BiInSb2Te6, sheet; HLE17 (remark: doubtful); E_vac − E_CBM: 5.76 eV
ScHf2Al9 (P4/mmm), Pb dopant on an Al site (site 4 of 4), 1/36 substitution; DFT (PBEsol); substitution energy: 1.56 eV